RPBE gives Ge (germanium) (space group Fd-3m) ([100] tensile test at a constant confining pressure of 4 GPa, other stresses relaxed, stress and strain measured from the hydrostatically compressed state) a true stress at 1% tensile strain of 0.90 GPa, a true stress at 2.5% tensile strain of 2.30 GPa, a true stress at 5% tensile strain of 4.61 GPa, a true stress at 7.5% tensile strain of 6.89 GPa, a true stress at 10% tensile strain of 9.10 GPa and a true stress at 12.5% tensile strain of 11.0 GPa. DFT (PBEsol) predicts that HfO2 (hafnia) (space group P2_1/c) (monoclinic baddeleyite phase, a < b < c, β = 100°, [001] tension, all other stress components relaxed) has a true stress at 8.8% tensile strain of 18.8 GPa and a true stress at 9.1% tensile strain of 18.6 GPa. RPBE predicts that AlAs (space group F-43m) (in tension along [111], other stresses relaxed) has a true stress at 1% tensile strain of 1.19 GPa, a true stress at 2.5% tensile strain of 2.92 GPa, a true stress at 5% tensile strain of 5.63 GPa, a true stress at 7.5% tensile strain of 8.01 GPa, a true stress at 10% tensile strain of 9.96 GPa and a true stress at 12.5% tensile strain of 11.3 GPa. DFT (PBEsol) predicts that RuSi (ruthenium monosilicide) (space group Pm-3m) (under uniaxial tension along [111], all other stress components relaxed) (remark: past the first instability in r2SCAN) has a true stress at 25% tensile strain of 21.9 GPa, a true stress at 27.5% tensile strain of 22.0 GPa, a true stress at 30% tensile strain of 21.9 GPa, a true stress at 32.5% tensile strain of 21.8 GPa, a true stress at 35% tensile strain of 21.7 GPa and a true stress at 37.5% tensile strain of 21.6 GPa. r2SCAN meta-GGA predicts that Ir (iridium) (space group Fm-3m) (under uniaxial strain perpendicular to (100), in-plane lattice parameters fixed) has a true stress at 1.2% tensile strain of 7.33 GPa, a true stress at 3% tensile strain of 17.3 GPa, a true stress at 6% tensile strain of 31.3 GPa and a true stress at 9% tensile strain of 42.0 GPa. DFT (PBEsol) predicts that PtAl2 (space group Fm-3m) (fluorite-type structure, in tension along [111], other stresses relaxed) has a true stress at 1% tensile strain of 1.27 GPa, a true stress at 2.5% tensile strain of 2.99 GPa, a true stress at 5% tensile strain of 5.80 GPa, a true stress at 7.5% tensile strain of 8.31 GPa, a true stress at 10% tensile strain of 10.3 GPa and a true stress at 12.5% tensile strain of 11.8 GPa. RPBE predicts that GaAs (gallium(III) arsenide) (space group F-43m) (under uniaxial tension along [211], all other stress components relaxed) has a true stress at 1% tensile strain of 0.97 GPa, a true stress at 2.5% tensile strain of 2.38 GPa, a true stress at 5% tensile strain of 4.57 GPa, a true stress at 7.5% tensile strain of 6.45 GPa, a true stress at 10% tensile strain of 8.02 GPa and a true stress at 12.5% tensile strain of 9.19 GPa. DFT (PBEsol) predicts that MgO (space group Fm-3m) (in tension along [111], other stresses relaxed) (remark: past the first instability in r2SCAN) has a true stress at 32.5% tensile strain of 70.0 GPa, a true stress at 35% tensile strain of 71.1 GPa, a true stress at 37.5% tensile strain of 72.0 GPa, a true stress at 40% tensile strain of 72.5 GPa, a true stress at 42.5% tensile strain of 72.2 GPa and a true stress at 45% tensile strain of 72.2 GPa. DFT (PBEsol) predicts that Mo (molybdenum) (space group Im-3m) (under uniaxial tension along [210], all other stress components relaxed) has a true stress at 1% tensile strain of 3.31 GPa, a true stress at 2.5% tensile strain of 8.00 GPa, a true stress at 5% tensile strain of 15.1 GPa, a true stress at 7.5% tensile strain of 20.8 GPa, a true stress at 10% tensile strain of 24.8 GPa and a true stress at 11.2% tensile strain of 25.9 GPa. r2SCAN meta-GGA predicts that Rh (rhodium metal) (space group Fm-3m) (relaxed [111] tensile loading at a fixed hydrostatic pressure of −2 GPa, stress and strain measured from equilibrium at that pressure) (remark: run without spin, though a magnetic state lies lower at the highest stress) has a true stress at 1% tensile strain of 4.50 GPa, a true stress at 2.5% tensile strain of 10.7 GPa, a true stress at 5% tensile strain of 19.3 GPa and a true stress at 7.5% tensile strain of 26.0 GPa. DFT (PBEsol) gives Si3N4 (silicon nitride) (space group P6_3/m) (β-Si3N4 structure, uniaxial strain perpendicular to (10-10), in-plane lattice parameters fixed) (remark: past the peak, where the crystal may have given way) a true stress at 20.5% tensile strain of 46.7 GPa. DFT (PBEsol) gives Ti (titanium) (space group P6_3/mmc) (under uniaxial tension along [0001], all other stress components relaxed) (remark: in r2SCAN the structure is unstable, or nearly so, even before it's strained; sensitive to the electronic smearing) a true stress at 1% tensile strain of 1.48 GPa, a true stress at 2.5% tensile strain of 3.59 GPa, a true stress at 5% tensile strain of 6.78 GPa, a true stress at 7.5% tensile strain of 9.60 GPa, a true stress at 10% tensile strain of 12.0 GPa and a true stress at 12.5% tensile strain of 13.1 GPa.